Computed values

DFT-r2SCAN gives half-Heusler ThPtSn a calculated bandgap energy of 0.9 eV.